Simulation summary

When the gas-phase ligand exchange Ti(N(CH3)2)3Cp + AlH3 → TiH(N(CH3)2)3 + AlH2Cp is calculated with PBE0-D3(BJ)//ωB97X-D3(BJ) (remark: not checked against measurements), the H(products) − H(reactants) at 298 K is 55.2 kJ/mol. We ran r2SCAN-D4//ωB97X-D3(BJ) on the gas-phase ligand exchange Ti(CH3)Cl3 + SiH2I2 → TiCl3I + SiH2ICH3 (remark: not checked against measurements) and found that its H(products) − H(reactants) at 298 K is -83.3 kJ/mol. We ran PBE0-D3(BJ)//ωB97X-D3(BJ) on the gas-phase proton-transfer reaction Ti(CH₃O)₃Cl + CH₃OH → Ti(CH₃O)₄ + HCl (remark: the same calculation in ωB97M-V missed its lab check on transition metals' reaction enthalpies) and found that its H(products) − H(reactants) at 298 K is 35.5 kJ/mol. When the gas-phase protolysis HfHI3 + H2 → HfH2I2 + HI is calculated with ωB97M-V//ωB97X-D3(BJ) (remark: this method missed its lab check on transition metals' reaction enthalpies), the H(products) − H(reactants) at 298 K is 179.0 kJ/mol, the ΔG of reaction at 100 °C and 1 bar is 164.4 kJ/mol, the ΔG of reaction at 200 °C and 1 bar is 160.0 kJ/mol, the ΔG of reaction at 300 °C and 1 bar is 155.6 kJ/mol and the ΔG of reaction at 400 °C and 1 bar is 151.2 kJ/mol. When TaH₃I₂ + AlH₃ → TaH₄I + AlH₂I (gas-phase ligand exchange) is calculated with PW6B95-D3(BJ)//ωB97X-D3(BJ) (remark: not checked against measurements), the H(products) − H(reactants) at 298 K is 43.4 kJ/mol. We ran PBE0-D3(BJ)//ωB97X-D3(BJ) on the gas-phase insertion ScCp2Cl + SiH2 → Sc(SiH2Cl)Cp2 (remark: the same calculation in ωB97M-V missed its lab check on transition metals' reaction enthalpies; the bond is only partly broken in the product) and found that its H(products) − H(reactants) at 298 K is -184.9 kJ/mol. When the gas-phase insertion pathway from GaF₃ + GeH₂ to Ga(GeH₂F)F₂ is calculated with PW6B95-D3(BJ)//ωB97X-D3(BJ), the H(products) − H(reactants) at 298 K is -190.2 kJ/mol. When the gas-phase proton-transfer reaction NbI₅ + H₂O₂ → Nb(OOH)I₄ + HI is calculated with PBE0-D3(BJ)//ωB97X-D3(BJ) (remark: the same calculation in ωB97M-V missed its lab check on transition metals' reaction enthalpies), the H(products) − H(reactants) at 298 K is -21.5 kJ/mol. We ran PBE0-D3(BJ)//ωB97X-D3(BJ) on the gas-phase reaction Hf(N(CH3)2)4 + Si(NH2)4 → Hf(N(CH3)2)3(NH2) + Si(NH2)3(N(CH3)2) (second reactant: a molecular model of an amino group; surface modeled: silicon nitride) (remark: not checked against measurements) and found that its H(products) − H(reactants) at 298 K is 7.9 kJ/mol. We ran PW6B95-D3(BJ)//ωB97X-D3(BJ) on the gas-phase protolysis Co(Me-amd)2 + N2H4 → Co(Me-amd)(NH2NH) + HMe-amd (HMe-amd: N,N'-dimethylacetamidine, Me-amd: N,N'-dimethylacetamidinate) (remark: the same calculation in ωB97M-V missed its lab check on transition metals' reaction enthalpies; a ground state's spin is unsure) and found that its H(products) − H(reactants) at 298 K is 75.5 kJ/mol. When GaHF₂ + BH₃ → GaH₂F + BH₂F (gas-phase ligand exchange) is calculated with PW6B95-D3(BJ)//ωB97X-D3(BJ) (remark: not checked against measurements), the H(products) − H(reactants) at 298 K is -65.3 kJ/mol. When the gas-phase insertion pathway from Sn(CH₃)₄ + SiCl₂ to Sn(SiCl₂CH₃)(CH₃)₃ is calculated with PW6B95-D3(BJ)//ωB97X-D3(BJ), the H(products) − H(reactants) at 298 K is -192.3 kJ/mol. We ran PBE0-D3(BJ)//ωB97X-D3(BJ) on the gas-phase ligand exchange V(N(CH₃)₂)4 + Si₂H₆ → VH(N(CH₃)₂)3 + CH₃N(CH₃)SiH₂SiH₃ (remark: not checked against measurements) and found that its H(products) − H(reactants) at 298 K is 60.1 kJ/mol. When the gas-phase ligand exchange via proton transfer WBr₅ + (CH₃)₂NNH₂ → W(CH₃N(CH₃)NH)Br₄ + HBr is calculated with PBE0-D3(BJ)//ωB97X-D3(BJ) (remark: the same calculation in ωB97M-V missed its lab check on transition metals' reaction enthalpies; strong spin-orbit coupling is left out), the H(products) − H(reactants) at 298 K is -57.5 kJ/mol. We ran CCSD(T)//ωB97X-D3(BJ) on the gas-phase ligand exchange WH2(O)Cl2 + BH3 → WH3(O)Cl + BH2Cl (remark: not checked against measurements) and found that its H(products) − H(reactants) at 298 K is 1.9 kJ/mol. We ran CCSD(T)//ωB97X-D3(BJ) on MoOCl₃ + Zn(C₂H₅)₂ → MoO(C₂H₅)Cl₂ + Zn(C₂H₅)Cl (gas-phase ligand exchange) (remark: not checked against measurements) and found that its H(products) − H(reactants) at 298 K is -87.1 kJ/mol. We ran PBE0-D3(BJ)//ωB97X-D3(BJ) on the formation of TiBr₃ and GeH₃Br from TiBr₄ and GeH₃ via gas-phase abstraction (remark: the same calculation in ωB97M-V missed its lab check on transition metals' reaction enthalpies) and found that its H(products) − H(reactants) at 298 K is -48.7 kJ/mol. When the formation of Co(PF₃)₄ and CH₄ from CoH(PF₃)₄ and CH₃ via gas-phase abstraction is calculated with PW6B95-D3(BJ)//ωB97X-D3(BJ) (remark: the same calculation in ωB97M-V missed its lab check on transition metals' reaction enthalpies), the H(products) − H(reactants) at 298 K is -167.6 kJ/mol. We ran ωB97M-V//ωB97X-D3(BJ) on ScHBr₂ + BH₃ → ScH₂Br + BH₂Br (gas-phase ligand exchange) (remark: not checked against measurements) and found that its H(products) − H(reactants) at 298 K is 134.8 kJ/mol, its ΔG of reaction at 100 °C and 1 bar is 129.5 kJ/mol, its ΔG of reaction at 200 °C and 1 bar is 127.7 kJ/mol, its ΔG of reaction at 300 °C and 1 bar is 125.7 kJ/mol and its ΔG of reaction at 400 °C and 1 bar is 123.6 kJ/mol. When Ga(CH₃)₂F + Al(CH₃)₃ → Ga(CH₃)₃ + Al(CH₃)₂F (gas-phase ligand exchange) is calculated with PBE0-D3(BJ)//ωB97X-D3(BJ) (remark: not checked against measurements), the H(products) − H(reactants) at 298 K is -68.3 kJ/mol. We ran PBE0-D3(BJ)//ωB97X-D3(BJ) on the formation of B(CH₂)(CH₃)₂ and NH₃ from B(CH₃)₃ and NH₂ via gas-phase abstraction and found that its H(products) − H(reactants) at 298 K is -45.2 kJ/mol. We ran CCSD(T)//ωB97X-D3(BJ) on the gas-phase proton-transfer reaction MoOCl₃ + N₂H₄ → MoO(NH₂NH)Cl₂ + HCl (remark: the same calculation in ωB97M-V missed its lab check on transition metals' reaction enthalpies) and found that its H(products) − H(reactants) at 298 K is -34.3 kJ/mol. When RuCl₄ + Si₂H₆ → RuHCl₃ + SiH₃SiH₂Cl (gas-phase ligand exchange) is calculated with PW6B95-D3(BJ)//ωB97X-D3(BJ) (remark: not checked against measurements; a ground state's spin is unsure), the H(products) − H(reactants) at 298 K is -61.9 kJ/mol. We ran r2SCAN-D4//ωB97X-D3(BJ) on the gas-phase ligand exchange Ir(hfac)(CO)2 + Zn(C2H5)2 → Ir(C2H5)(CO)2 + Zn(C2H5)(hfac) (hfac: hexafluoroacetylacetonate) (remark: not checked against measurements) and found that its H(products) − H(reactants) at 298 K is 12.8 kJ/mol.